Calculated properties

Formula  System  Functional  Remark  Coverage-induced change in adsorption energy from the clean surface (positive if weaker) [eV]
Ru(cyclo[CH2CHCHCHCHCH]) on O-precovered Ru(10-15), O coverage 13.3 nm⁻²  1.35 nm² cell  optB88-vdW//rev-vdW-DF2  the same calculation in rev-vdW-DF2 missed its lab check on clean surfaces; an adsorbate's ring lies on the surface, and has nearly left its metal; the search may have missed a lower arrangement of the layer; it binds differently on the clean surface  1.53